Compound; Space group; System; Theory; Remark; Result
bare Co(0001); -; Cl atom (bonded to 3 Co of the surface) of the adsorbed product of the step SiCl4 → SiCl3* + Cl*, coverage 1.19 per nm²; r2SCAN+rVV10; the product may have lower forms; "d_min(Cl_ads–Co_surf) 2.33 Å; longest Cl–Co bond length to the surface 2.35 Å; vertical position with respect to the top non-H surface atom prior to adsorption 1.9 Å"
a-InGaO (In:Ga = 3:1); -; "O atom (neighbours In at 2.09 Å (which has 5 O), In at 2.11 Å (6 O), In at 2.27 Å (6 O), In at 2.40 Å (6 O); 2.71 Å from the defect) at interstitial H (charge -1; as H on metal; nearest metals Ga at 1.6 Å, In at 2.4 Å, In at 3.1 Å, In at 3.3 Å and Ga at 3.6 Å)"; LAK ΔSCF on r2SCAN geometries; "not checked against measurements; a learned potential made the glass; usually not the lowest form at this charge; includes a lasting rearrangement of the glass; without the cell's charged background, about 0.2 eV higher per unit of positive charge"; oxygen 1s core-level binding energy minus its mean value in the film without defects -0.61 eV
a-GaZnO (Ga:Zn = 1:5); -; "O atom (neighbours Ga at 1.87 Å (which has 4 O), Zn at 1.99 Å (4 O), Zn at 2.01 Å (3 O), Zn at 2.05 Å (5 O); 3.15 Å from the defect) at an O vacancy holding one H (charge +1; as H on metal; the missing O was bonded to 2 Ga and 1 Zn; nearest metals Ga at 1.7 Å, Zn at 2.0 Å, Ga at 2.9 Å, Zn at 3.1 Å and Ga at 3.4 Å)"; DFT (r2SCAN); "such values missed their lab check; a learned potential made the glass"; "¹⁷O QCC (C_Q) 1.68 MHz; EFG asymmetry parameter η 0.11"
SiO2(101) (α-cristobalite, 4.9 single silanols/nm²); -; "band of the O-H stretch of OH bonded to Hf (the 2nd highest in wavenumber of 3 such; one mode per cell) at the reacting site before the step Hf-O-H* + Ti(OMe)4 → Hf-O-Ti(OMe)3* + MeOH (earlier: HfCl4 binds at O-H and loses Cl as HCl, then H2O replaces the grafted group's Cl with OH, releasing HCl (three times)), 1.6 nm² surface cell"; rev-vdW-DF2; not checked against measurements; per-cell infrared absorption intensity for light polarized normal to the surface 0.9 km/mol
reaction MoH2Cp2* + H* → MoH2(Cp)* + CpH* on Mo(110) precovered with 11.4 H per nm²; -; supercell area of 1.75 nm²; harmonic transition-state theory on RPBE//rev-vdW-DF2; "an adsorbate's ring lies on the surface, and has nearly left its metal; an adsorbed state may be short-lived; the barrier may be far too high, as the path may not begin at the reactant's lowest pose; the barrier may be too low, as DFT didn't follow the whole path; DFT didn't follow the whole path; may be too fast, as any rise to the separated fragments isn't counted"; "log10(k_f/s⁻¹) at 200 °C, per site at unit coverages -7.2; log10(k_f/s⁻¹) at 300 °C, per site at unit coverages -3.6; log10(k_f/s⁻¹) at 400 °C, per site at unit coverages -1.1"
β-Si3N4(0001) (OH: 6.0 nm⁻², NH: 6.0 nm⁻²); -; "band of the bend of OH bonded to Si (mixed with the Si-O stretch of OH bonded to Si; the lower in wavenumber of 2 such; one mode per cell) at the reacting site after the step O-H* + HfCl4 → O-HfCl3* + HCl, 1.5 nm² surface cell"; r2SCAN+rVV10; the product may have lower forms; contribution of the assigned motion to the band 48 %
SiF3CH3(ads) → CH3(ads) + SiF3(ads) on C54-TiSi2(131), Si/Ti-terminated, Miller indices referred to axes a < b < c; -; -; r2SCAN+rVV10//rev-vdW-DF2; not checked against measurements; reaction energy at infinite separation of the adsorbed species -0.43 eV
saddle point for the gas-phase Si(CH3)4 + CH3OH → Si(CH3)3(OCH3) + CH4 protonolysis reaction; -; S = 0 pathway; ωB97X-D3(BJ); -; "magnitude of the imaginary wavenumber 805 1/cm; net Hirshfeld charge on the first reactant moiety -0.14 e"
clean Si(001)-(2×1) surface with Sb as the topmost atomic layer; -; neutral S atom on Si's site, 2.36 nm² supercell; r2SCAN+rVV10; the dopant has lost some of that site's bonds; "⟨d(S–host)⟩ for S in atomic layer 2 2.23 Å; mean nearest-neighbour S–host distance in the fourth atomic layer, between dimer rows 2.37 Å"
distorted form of the adsorbate-free c-TaN(100) surface; -; "surface N atom (bonded to 5 Ta, and to Si of the adsorbate; 0.6 Å below the adsorbate-free surface's top heavy atom) beside intact adsorbed Si2H6, adsorption density 0.65 nm⁻²"; r2SCAN ΔSCF on r2SCAN+rVV10 geometries; "its lab check passed, but had no case like this; the thin slab distorts; the surface is metastable, as it has a lower form; the slab is probably too thin, so it may be 0.4 eV off; at best metastable, as a reacted form is lower"; "E_B(N 1s) (E_F = 0, calibrated to one experimental line) 397.90 eV; N 1s CLS relative to the substrate component -0.52 eV; initial-state term of ΔE_B(N 1s) relative to the substrate line -0.74 eV; relaxation contribution to the N 1s chemical shift with respect to the substrate peak 0.22 eV"
amorphous In-Ga-Zn oxide (In:Ga:Zn = 2:1:1); -; "O atom (bonded to 2 In and 2 Zn; 3.71 Å from the defect) at two interstitial H from a split H2 (charge 0; as one H on metal and a hydroxyl; the metals nearest to either H are In at 1.7 Å, Zn at 2.5 Å, Ga at 2.6 Å, In at 2.6 Å and Ga at 3.0 Å)"; HSE06 on r2SCAN geometries; "such values missed their lab check; a learned potential made the glass; the structure isn't a minimum in HSE06; the sign means little, as η is near 1"; ¹⁷O QCC (C_Q) 3.66 MHz
β-Ga2O3; C2/m; Fe–Mg defect pair (FeGa–MgGa), charge 0, spin 2, on the Ga site with 6 O at a mean 2.00 Å and the Ga site with 6 O at a mean 2.00 Å, about C1 symmetry, nucleus: O with 2 Ga at 1.87 to 1.99 Å and 1 Fe at 1.89 Å, 1.89 Å from the atom with the most spin; hybrid DFT (HSE06); -; "isotropic ¹⁷O HFCC -8.62 MHz; axial component of the ¹⁷O hyperfine tensor, (A∥ − A_iso)/2 -2.43 MHz; e²qQ/h for ¹⁷O 5.56 MHz; EFG asymmetry parameter η 0.65; spin density integrated over the atom's Voronoi cell 0.040 electrons; spin-up minus spin-down s occupation in the atom's PAW sphere 0.004 electrons"